Calculated properties

Compound & Space group & Case & Functional & Remark & Result \\
\hline
Si self-diffusion along the Σ5 (001) twist grain boundary in diamond-cubic Si & - & charge state of the defect: 0 & hybrid DFT (HSE06) & not checked against measurements & activation energy Q for diffusion parallel to [310], incl. any defect formation 3.55 eV; activation energy Q for diffusion parallel to [1̄30], incl. any defect formation 3.66 eV \\
MgZnO2 (Pmc21) with Si on 3.12% of the Mg sites (6.6×10²⁰ cm⁻³) & - & ordered alloy, periodic array of neutral dopants, at the undoped r2SCAN lattice, no spin-orbit coupling & LAK on r2SCAN geometries & the same calculation in HSE06 missed its lab check; the Fermi level is uncertain & EF − E_VBM 3.837 eV; absorption-edge blueshift 0.992 eV \\
gaseous SiF3(SH) & - & name: trifluoro(sulfanyl)silane & binary-encounter-Bethe (BEB) theory on G0W0 levels//ωB97X-D3(BJ) & not checked against measurements & electron impact energy at maximum σ_ion 92 eV \\
amorphous In2O3 & - & O atom (bonded to 4 In; 2.93 Å from the defect) at two interstitial H from a split H2 (charge 0; as one H on metal and a hydroxyl; the metals nearest to either H are In at 1.9 Å, In at 2.1 Å, In at 2.6 Å, In at 2.6 Å and In at 3.1 Å) & LAK on r2SCAN geometries & such values missed their lab check; a learned potential made the glass; includes a lasting rearrangement of the glass & ¹⁷O quadrupolar coupling constant C_Q 2.73 MHz \\
InGaZnO₄:W (R3m) at a doping concentration of 7.7×10²⁰ cm⁻³ (6.25% of Ga replaced) & - & Ga–Zn layer-segregated crystal, periodically repeated neutral dopant, fixed undoped r2SCAN cell, 3m-symmetric site, no spin–orbit coupling & LAK on r2SCAN geometries & not checked against measurements; another form is close in energy, and other methods may prefer it & EF − EC 0.951 eV \\
hydroxylated wurtzite ZnO(0001), with 5.6 bridging OH per nm² & - & O atom (bonded to C; 4.7 Å above the adsorbate-free surface's top heavy atom) of intact adsorbed Mo(CO)6, coverage 0.92 per nm² & PBEsol ΔSCF on r2SCAN+rVV10 geometries & its lab check passed, but had no case like this; the slab has an unscreened polarization field; the slab's own field lowers the top's lines by roughly 0.2 eV against the substrate's; a bond of the surface opens & O 1s binding energy (referenced to the vacuum level of the adsorbate-free surface, calibrated to one measured line) 535.81 eV; EB(O 1s) − EB(substrate O 1s) 2.29 eV \\
dissociation of adsorbed RhCl3 into adsorbed RhCl2 and Cl on B-precovered Rh(111) (23.8 B atoms per nm²) & - & 1.01 nm² cell & harmonic transition-state theory on rev-vdW-DF2 & this method missed its lab check on clean surfaces' barriers; the layer has a lower arrangement that the search missed; the saddle has no imaginary mode on a rigid slab; the surface itself rearranges; counts from the reactant's rearranged layer; the saddle is mainly another motion than the bond's breaking; may be too fast, as any rise to the separated fragments isn't counted & log10 of the reactive sticking coefficient at 300 °C 0.0 \\
Ge3≡Ge• dangling bond near the GeO₂/Ge(001) interface & - & 0.9 Å into the Ge from interface 1, total charge 0, reaction: Ge-H → bare Ge + H on a nearby anion & hybrid DFT (HSE06) & one path at one site in one model; not checked against measurements & activation barrier in the forward direction 0.65 eV; activation energy for the reverse reaction, Ea,r 0.23 eV; reaction energy, ΔE 0.41 eV \\
LaCl₃ in its bulk form & P63/m & etch reaction LaCl3(s) + 3 HNMe2(g) → La(NMe2)3(g) + 3 HCl(g) & r2SCAN+rVV10 & - & ΔE_overall per atom removed 7.91 eV \\
the gas-phase dissociative ionization e⁻ + SbCl3(NMe3) → SbCl3 + NMe3⁺ + 2 e⁻ & - & - & CCSD(T)//ωB97X-D3(BJ) & not checked against measurements & thermodynamic energy threshold E_thr at 0 K 8.46 eV \\
aluminum nitride & - & complex of beryllium on the aluminum site and titanium on the aluminum site, charge -1, spin 1/2, about Cs symmetry, nucleus: Al with 4 N at 1.85 to 1.90 Å, 3.22 Å from the atom with the most spin, mean of 2 alike & DD-PBE0 on HSE06 geometries & the sign means little, as η is near 1 & ²⁷Al quadrupolar coupling constant -2.33 MHz \\
an O vacancy with added H near the interface of Al2O3 on GaN(0001) & - & 1.1 Å into the amorphous Al2O3 from interface 1, the Ga face, (0001), of GaN against Al2O3 & hybrid DFT (HSE06) & one site in one model; a metastable level; the passivant doesn't stay bonded at the defect; includes a wider rearrangement of the stack; this method missed its lab check & +3/+2 trap level above the GaN valence band edge 2.33 eV; +2/+1 trap level above the GaN valence band edge 0.33 eV \\